First-principles data

MS2 gives trigonal ordered CdS0.5Te0.5 in P3m1, trigonal (+1% uniaxial deformation along [11-20]) a strain energy of 0.389 meV per atom and a σ (uniaxial, tension positive) of 0.428 GPa. DFT-LDA gives cubic ordered Cd0.75Hg0.25Te in P-43m, cubic (biaxially strained by +1% in the (001) plane) a strain energy of 0.847 meV per atom and a mean in-plane normal stress in the tension-positive convention of 0.433 GPa. MACE-MPA-0+D3(BJ) (machine-learned potential) gives 3R-tungsten(IV) sulfide in R3m, rhombohedral (+0.8% uniaxial deformation along [11-20]) a strain energy of 0.888 meV per atom and a σ (uniaxial, tension positive) of 1.981 GPa. DFT (PBE) predicts that monoclinic ordered Ta0.25Nb0.75As0.5P0.5 in Cm, monoclinic (-2.4% strain along [010], no Poisson relaxation) has a strain energy of 9.448 meV per atom and a σ (uniaxial, tension positive) of -7.663 GPa. MACE-MPA-0 (machine-learned potential) gives rhombohedral Co3Sn2S2 in R-3m, rhombohedral (biaxially strained by -0.5% in the (0001) plane) a strain energy of 0.545 meV per atom and a mean in-plane normal stress in the tension-positive convention of -1.137 GPa. DFT (PBE) gives monoclinic ordered ZnGa0.5Al1.5O4 in Cm, monoclinic (-1% uniaxial deformation along [001]) a strain energy of 0.546 meV per atom and a σ (uniaxial, tension positive) of -1.569 GPa. r²SCAN+D3(BJ) gives tetragonal mercury dibromide (HgBr2) in P4_2/nmc, tetragonal (biaxially strained by -3% in the (001) plane) a strain energy of 3.252 meV per atom and a mean in-plane normal stress in the tension-positive convention of -0.536 GPa. MEAM (force field) gives monoclinic CoPd in Pm, monoclinic (+2.25% [001]/[010] shear strain) a strain energy of 1.586 meV per atom and a τ_shear of 1.716 GPa. SevenNet-l3i5 (machine-learned potential) gives B2 ScRu (-1.5% uniaxial deformation along [110]) a strain energy of 1.190 meV per atom and a σ (uniaxial, tension positive) of -1.524 GPa. r²SCAN+rVV10 gives hexagonal graphite (carbon) (biaxially strained by +2% in the (0001) plane) a strain energy of 26.80 meV per atom and a mean in-plane normal stress in the tension-positive convention of 23.47 GPa. MACE-MPA-0 (machine-learned potential) predicts that tetragonal PbSn4S5 in I4/mmm, tetragonal (-2% uniaxial deformation along [110]) has a strain energy of 3.685 meV per atom and a σ (uniaxial, tension positive) of -2.371 GPa. WC gives tetragonal potassium metaniobate (-1.5% uniaxial deformation along [110]) a strain energy of 2.378 meV per atom and a σ (uniaxial, tension positive) of -3.992 GPa. DFT (PBEsol) predicts that rhombohedral GaInO3 in R32, rhombohedral (-1.5% uniaxial deformation along [0001]) has a strain energy of 1.688 meV per atom and a σ (uniaxial, tension positive) of -2.951 GPa. PET-OMat-S+D3(BJ) (machine-learned potential) predicts that monoclinic Y3Sc2InN6 in P2/m, monoclinic (+1.5% strain along [100], no Poisson relaxation) has a strain energy of 2.773 meV per atom and a σ (uniaxial, tension positive) of 4.535 GPa. DFT (PBE) gives orthorhombic lanthanum indium oxide ((001) in-plane biaxial strain of +2%, no out-of-plane cell relaxation) a strain energy of 9.862 meV per atom and a mean in-plane normal stress in the tension-positive convention of 5.537 GPa. PET-OMat-S (machine-learned potential) predicts that monoclinic ordered In0.875Ga0.125As0.75Sb0.25 in Pm, monoclinic (biaxially strained by +0.8% in the (100) plane) has a strain energy of 1.096 meV per atom and a mean in-plane normal stress in the tension-positive convention of 0.708 GPa. DFT (PBEsol) gives Cd4ZnSeS4 in Cm (+2.4% uniaxial strain along [010]) a strain energy of 2.178 meV per atom and a σ (uniaxial, tension positive) of 1.271 GPa. MACE-MPA-0 (machine-learned potential) gives tetragonal ordered Ba0.5Sr0.5HfO3 in P4/mmm, tetragonal (biaxially strained by -0.8% in the (001) plane) a strain energy of 2.128 meV per atom and a mean in-plane normal stress in the tension-positive convention of -2.986 GPa. PET-OMat-S (machine-learned potential) gives yavapaiite-type BaMoP2O8 (biaxially strained by -0.8% in the (001) plane) a strain energy of 0.737 meV per atom and a mean in-plane normal stress in the tension-positive convention of -1.016 GPa. PET-MAD-S 1.6 (machine-learned potential) gives tetragonal BaSrHfSnO6 in P4_2/mmc, tetragonal ((001) in-plane biaxial strain of -4.5%, no out-of-plane cell relaxation) a strain energy of 84.75 meV per atom and a mean in-plane normal stress in the tension-positive convention of -24.38 GPa. PET-OMAD-S (machine-learned potential) gives a nanosheet of PdNb2S6 (biaxial in-plane strain ε = +2.4%) a strain energy of 11.64 meV per atom and an avg. in-plane σ_2D (tension > 0) of 2.308 N/m. RPBE predicts that trigonal ordered Ge0.75Si0.25 in P-3m1, trigonal (+0.8% uniaxial deformation along [0001]) has a strain energy of 0.657 meV per atom and a σ (uniaxial, tension positive) of 1.074 GPa. LAK predicts that orthorhombic ordered W0.5Mo0.5 in Cmmm, orthorhombic (biaxially strained by +1.5% in the (010) plane) (remark: doubtful) has a strain energy of 10.01 meV per atom. r²SCAN+D3(BJ)-ATM predicts that zinc monoxide (ZnO) (+0.8% uniaxial deformation along [1-100]) has a strain energy of 0.277 meV per atom and a σ (uniaxial, tension positive) of 0.948 GPa.